rock-salt HfN (Fm-3m), (001) surface, 6.8 Å film by PET-OMat-S (machine-learned potential) → surface energy 1.10 J/m2
tetragonal Na₄SSe (P4/mmm, No. 123), (101)-oriented surface, 15.3 Å film by AM05 → surface energy 0.24 J/m2
InBi (F-43m), (110) surface, 19.4 Å film by PET-MAD-S 1.6 (machine-learned potential) → surface energy 0.36 J/m2
tetragonal intermetallic PbSn₄ (I4̄m2, No. 119), (100)-oriented surface, 7.0 Å film by r2SCAN+SOC (remark: doubtful: it includes the strain energy of another functional's geometry) → surface energy 0.52 J/m2
Ni (Fm-3m), (001) surface, 14.1 Å film by PBE → surface energy 2.21 J/m2 [observed: Ni (fcc, Fm-3m): mean surface energy 2.27 J/m² (best value, extrapolated to 0 K)]
PtNiSi2 (Pmc21), (010) surface, 17.2 Å film by LDA → surface energy 2.45 J/m2
alpha-quartz SiO₂ (P3₂21, No. 154), (0001)-oriented surface, 16.3 Å film by LDA (remark: doubtful: it includes the strain energy of another functional's geometry) → surface energy 2.59 J/m2 [observed: SiO2 (quartz, P3121): mean surface energy 0.78 J/m² (powder)]
chalcopyrite InCuTe₂, (110)-oriented surface, 4.4 Å film by LDA → surface energy 0.46 J/m2
trigonal Te, (0001)-oriented surface, 13.9 Å film by PBE → surface energy 0.47 J/m2
Cu (Fm-3m), (001) surface, 10.9 Å film by rVV10 (remark: doubtful: it includes the strain energy of another functional's geometry) → surface energy 1.64 J/m2 [observed: Cu (Fm-3m): mean surface energy 1.72 J/m² (at melting point)]
orthorhombic lithium carbide (LiC) (Immm, No. 71), (010)-oriented surface, 12.1 Å film by PBE+D3(BJ) (remark: doubtful: it includes the strain energy of another functional's geometry) → surface energy 1.11 J/m2
matlockite-type LaOCl, (100)-oriented surface, 12.4 Å film by BLYP (remark: doubtful: it includes the strain energy of another functional's geometry) → surface energy 0.57 J/m2
chalcopyrite-type SnZnSb₂, (110)-oriented surface, 6.7 Å film by rev-vdW-DF2 (remark: doubtful: it includes the strain energy of another functional's geometry) → surface energy 0.55 J/m2
tetragonal titanium vanadium silicide (TiV₄Si₃) (I4/mcm, No. 140), (101)-oriented surface, 10.6 Å film by r²SCAN (remark: doubtful: it includes the strain energy of another functional's geometry) → surface energy 2.17 J/m2
trigonal calcium aluminum silicide (CaAl₂Si₂) (P3̄m1, No. 164), (112̄0)-oriented surface, 8.3 Å film by PBEsol+D3 → surface energy 1.17 J/m2
CoCuSbAs (P3m1), (11-20) surface, 5.7 Å film by PBEsol → surface energy 1.15 J/m2